| formula | case | method | remark | result |
|---|---|---|---|---|
| amorphous InGaZnO4 of low density (4.75 g/cm³) | O atom (of a hydroxyl; neighbours Zn at 1.95 Å (which has 3 O), In at 2.13 Å (4 O); H at 0.974 Å; 0.97 Å from the defect) at an O vacancy holding two H (charge +2; as one H on metal and a hydroxyl; the missing O was bonded to 2 In and 1 Ga; nearest metals Ga at 1.7 Å, In at 2.0 Å, In at 2.3 Å, In at 3.6 Å and Zn at 4.6 Å) | r²SCAN | such values missed their lab check; a learned potential made the glass | ¹⁷O C_Q 7.07 MHz; EFG asymmetry parameter η 0.55 |
| amorphous In-Ga-Zn oxide (In:Ga:Zn = 10:1:1) | O atom (bonded to 3 In; 2.82 Å from the defect) at interstitial H (charge -1; as H on metal; nearest metals In at 1.9 Å, In at 2.2 Å, In at 2.5 Å, In at 3.4 Å and In at 3.6 Å) | HSE06 on r2SCAN geometries | such values missed their lab check; a learned potential made the glass; usually not the lowest form at this charge; includes a lasting rearrangement of the glass | ¹⁷O C_Q 5.61 MHz |
| amorphous mixed oxide of indium, gallium and zinc in the atomic proportions 1:3:2 | O atom (bonded to 3 Ga at 1.86 Å), pristine, quenched model 1 | HSE06 on r2SCAN geometries | such values missed their lab check; a learned potential made the glass | ¹⁷O C_Q 6.06 MHz |
| amorphous oxide of Ga and Zn in the atomic ratio 2:1 | O atom (bonded to 3 Ga at 1.83 to 2.03 Å), pristine, quenched model 1 | r²SCAN | such values missed their lab check; a learned potential made the glass | ¹⁷O C_Q 5.91 MHz; EFG asymmetry parameter η 0.07 |
| amorphous mixed oxide of indium, gallium and zinc in the atomic proportions 2:3:1 | O atom (bonded to 3 In and 1 Zn; 3.69 Å from the defect) at interstitial H (charge +1; as a hydroxyl; nearest metals Ga at 2.4 Å, Ga at 2.7 Å, In at 2.7 Å, Zn at 2.8 Å and Ga at 2.9 Å) | HSE06 on r2SCAN geometries | such values missed their lab check; a learned potential made the glass | ¹⁷O C_Q 1.63 MHz |
| amorphous In-Ga oxide (In:Ga = 3:1) | O atom (bonded to 4 In; to 3 In without the defect; 3.98 Å from the defect) at an O vacancy (charge +2; the missing O was bonded to 4 In; nearest metals In at 2.0 Å, In at 2.2 Å, In at 2.3 Å, In at 3.0 Å and Ga at 3.2 Å) | r²SCAN | such values missed their lab check; a learned potential made the glass | ¹⁷O C_Q 3.63 MHz; EFG asymmetry parameter η 0.42 |
| amorphous mixed oxide of indium, gallium and zinc in the atomic proportions 1:1:4 | O atom (bonded to 4 Zn at 1.90 to 2.05 Å), pristine, quenched model 3 | LAK on r2SCAN geometries | such values missed their lab check; a learned potential made the glass | ¹⁷O C_Q 2.49 MHz |
| amorphous In-Zn oxide (In:Zn = 1:2) | O atom (bonded to 1 In and 2 Zn at 1.97 to 2.05 Å), defect-free, quenched sample 2 | r²SCAN | such values missed their lab check; a learned potential made the glass; the sign means little, as η is near 1 | ¹⁷O C_Q -3.35 MHz; EFG asymmetry parameter η 0.93 |
| amorphous mixed oxide of indium, gallium and zinc in the atomic proportions 3:1:2 | O atom (bonded to 2 In and 2 Zn; to 2 In and 1 Zn without the defect; 3.66 Å from the defect) at interstitial H (charge +1; as a hydroxyl; nearest metals Zn at 2.4 Å, In at 2.7 Å, In at 2.7 Å, In at 2.7 Å and Ga at 3.4 Å) | HSE06 on r2SCAN geometries | such values missed their lab check; a learned potential made the glass | ¹⁷O C_Q -2.60 MHz |
| amorphous mixed oxide of indium, gallium and zinc in the atomic proportions 4:1:1 | O atom (bonded to 1 In, 1 Ga and 2 Zn at 1.96 to 2.23 Å), pristine, quenched model 3 | r2SCAN with semicore states | such values missed their lab check; a learned potential made the glass; the sign means little, as η is near 1 | ¹⁷O C_Q -1.98 MHz |
| amorphous oxide of In and Ga in the atomic ratio 1:1 | O atom (bonded to 3 In; 3.29 Å from the defect) at an O vacancy (charge 0; the missing O was bonded to 2 In and 1 Ga; nearest metals Ga at 1.7 Å, In at 1.9 Å, In at 2.0 Å, Ga at 3.7 Å and In at 3.7 Å) | HSE06 on r2SCAN geometries | such values missed their lab check; a learned potential made the glass; the structure isn't a minimum in HSE06 | ¹⁷O C_Q 6.06 MHz |
| In<sub>2</sub>O<sub>3</sub> in the amorphous state | O atom (bonded to 3 In at 2.01 to 2.12 Å), pristine, quenched model 4 | r2SCAN with semicore states | such values missed their lab check; a learned potential made the glass | ¹⁷O C_Q 4.05 MHz |
| amorphous mixed oxide of indium, gallium and zinc in the atomic proportions 2:1:1 | O atom (bonded to 4 In at 2.13 to 2.22 Å), pristine, quenched model 4 | LAK on r2SCAN geometries | such values missed their lab check; a learned potential made the glass | ¹⁷O C_Q 1.36 MHz |
| amorphous oxide of Ga and Zn in the atomic ratio 5:1 | O atom (bonded to 2 Ga; 3.14 Å from the defect) at an O vacancy (charge 0; the missing O was bonded to 3 Ga; nearest metals Ga at 1.5 Å, Ga at 1.6 Å, Ga at 2.2 Å, Ga at 3.4 Å and Ga at 3.7 Å) | LAK on r2SCAN geometries | such values missed their lab check; a learned potential made the glass; the sign means little, as η is near 1 | ¹⁷O C_Q -4.84 MHz |
| amorphous oxide of Ga and Zn in the atomic ratio 1:1 | O atom (bonded to 2 Ga and 1 Zn at 1.86 to 1.92 Å), pristine, quenched model 2 | HSE06 on r2SCAN geometries | such values missed their lab check; a learned potential made the glass | ¹⁷O C_Q 5.38 MHz |
| amorphous In-Ga-Zn oxide (In:Ga:Zn = 1:4:1) | O atom (bonded to 2 Ga and 1 Zn at 1.82 to 1.90 Å), defect-free, quenched sample 2 | r²SCAN | such values missed their lab check; a learned potential made the glass | ¹⁷O C_Q 5.07 MHz; EFG asymmetry parameter η 0.71 |